Calculated properties

Within optB88-vdW//r2SCAN+rVV10, H2 adsorbed on a full inhibitor layer of ethanol (bound by EtOH → C2H5O* + ½ H2; 4.7 per nm²) on clean copper (111) surface (simulation cell cross-section 1.48 nm²) (remark: r2SCAN+rVV10 missed its lab check on layers' densities and losses) is found to have an E_ads of the molecule (negative = bound) of -0.05 eV. H2 adsorbed on methylated amorphous SiO2 (a model of SiOCH), with 2.8 Si-CH3 and 1.4 OH per nm², carrying the product of Ru(chd)(CO)3 → Ru(chd)(CO)2* + CO (1.45 nm² cell) was studied in optB88-vdW//r2SCAN+rVV10 (remark: not checked against measurements; one patch of a glass that a learned potential made; the slab may have a lower form), where its E_ads of the molecule (negative = bound) equals -0.12 eV. Within rev-vdW-DF2//r2SCAN+rVV10, diethyl disulfide adsorbed on clean tungsten (110) surface (simulation cell cross-section 1.13 nm²) (remark: this method missed its lab check on desorption; a lower, reacted state exists) is found to have an E_ads of the molecule (negative = bound) of -2.17 eV. (dimethylamino)dimethyl(3,3,3-trifluoropropyl)silane adsorbed on clean ruthenium (0001) surface (simulation cell cross-section 1.01 nm²) was studied in r2SCAN+rVV10, where its E_ads of the molecule (negative = bound) equals -1.64 eV. Within rev-vdW-DF2//r2SCAN+rVV10, MoO2Cl2 adsorbed on a full inhibitor layer of CF3COOH (bound by CF3COOH + NH2* → C2O2F3* + NH3; 3.4 per nm²) on amorphous Si3N4 with 4.3 NH2 and 4.3 NH per nm² (1.16 nm² cell) (remark: not checked against measurements; one patch of a glass that a learned potential made; the slab has a lower form) is found to have an E_ads of the molecule (negative = bound) of -0.54 eV. Acetic acid adsorbed on hydroxylated m-ZrO2(-111) with 4.5 bridging OH/nm² (simulation cell cross-section 1.33 nm²) was studied in HSE06-D3(BJ)//r2SCAN+rVV10 (remark: not checked against measurements; includes a rearrangement of the surface), where its E_ads of the molecule (negative = bound) equals -1.56 eV. Within ωB97M-V//r2SCAN+rVV10, (cyclopentadienyl)tris(dimethylamido)hafnium adsorbed on a full inhibitor layer of butylamine (bound by BuNH2 + OH* → C4H10N* + H2O; 4.2 per nm²) on amorphous HfO2 with 6.7×10¹⁴ OH/cm² (simulation cell cross-section 1.19 nm²) (remark: not checked against measurements; one patch of a glass that a learned potential made) is found to have an E_ads of the molecule (negative = bound) of -1.00 eV. SiH2Cl2 adsorbed on Si0.5Ge0.5(100)-(2×1), with one H on each dimer atom (1.22 nm² cell) was studied in optB88-vdW//r2SCAN+rVV10 (remark: not checked against measurements; one random arrangement of the alloy), where its E_ads of the molecule (negative = bound) equals -0.39 eV. Tetrakis(dimethylamido)hafnium adsorbed on a full inhibitor layer of aniline (bound by aniline → C6H6N* + ½ H2; 4.3 per nm²) on bare NiAl(110) (0.92 nm² cell) was studied in r2SCAN+rVV10 (remark: not checked against measurements), where its E_ads of the molecule (negative = bound) equals -0.77 eV. Within rev-vdW-DF2//r2SCAN+rVV10, MoO2Cl2 adsorbed on a full inhibitor layer of pyridine (bound by pyridine → pyridine*; 0.9 per nm²) on amorphous Al2O3 with 7.2×10¹⁴ OH/cm² (simulation cell cross-section 1.11 nm²) (remark: not checked against measurements; one patch of a glass that a learned potential made; the slab has a lower form) is found to have an E_ads of the molecule (negative = bound) of -1.48 eV. Within r2SCAN+rVV10, bis(ethylcyclopentadienyl)ruthenium adsorbed on a full inhibitor layer of acetylacetone (enol) (bound by Hacac + OH* → C5H7O2* + H2O; 2.0 per nm²) on amorphous TiO2 with 4.1 OH per nm² (1.46 nm² cell) (remark: not checked against measurements; includes a rearrangement of the surface; one patch of a glass that a learned potential made) is found to have an E_ads of the molecule (negative = bound) of -1.12 eV. TiCl4 adsorbed on O-terminated TiN(111) with 1 ML O on the sites of the next N layer and H on 1/3 of the O atoms (simulation cell cross-section 0.93 nm²) was studied in RPBE//r2SCAN+rVV10 (remark: not checked against measurements), where its E_ads of the molecule (negative = bound) equals 0.60 eV. SiH3Cl adsorbed on Si(100)-(2×1), with one Cl on each dimer atom (1.18 nm² cell) was studied in r2SCAN+rVV10 (remark: not checked against measurements), where its E_ads of the molecule (negative = bound) equals -0.20 eV. Within rev-vdW-DF2//r2SCAN+rVV10, bis(dimethylamino)dimethylsilane adsorbed on clean cobalt (0001) surface (simulation cell cross-section 0.84 nm²) (remark: this method missed its lab check on desorption; crowded by its periodic images) is found to have an E_ads of the molecule (negative = bound) of -1.10 eV. MoO2Br2 adsorbed on a full inhibitor layer of (dimethylamino)trimethylsilane (bound by SiMe3(NMe2) → SiC5H14N* + ½ H2; 2.0 per nm²), less one molecule per cell, on clean molybdenum (110) surface (simulation cell cross-section 1.54 nm²) was studied in rev-vdW-DF2//r2SCAN+rVV10 (remark: not checked against measurements), where its E_ads of the molecule (negative = bound) equals -5.32 eV.